1. a Si dangling bond (backed by two Si and one O) near the interface of HfO2/SiO2 on Si(001), 0.6 Å into the Si from interface 1, the upper (001) face of Si against SiO2, total charge 0, reaction: Si-H + HF → Si-F + H2: RPBE (remark: one path at one site in one model; not checked against measurements) energy of the initial state relative to the neutral passivated site alone and HF in the gas 1.07 eV, energy of the transition state relative to the neutral passivated site alone and HF in the gas 1.64 eV, energy of the final state relative to the neutral passivated site alone and HF in the gas -0.97 eV, reaction energy from separated reactants to separated products -0.97 eV